Calculated properties

Task: estimate the LDA result for W2S3Se in Cm.
Answer: volume 18 Å³/atom

Q: What does PET-OMat-S (machine-learned potential) give for Cu2 F1 N1 in P-4m2 (+1.5% biaxial strain in the (001) plane)?
A: The volume is 12 Å³/atom.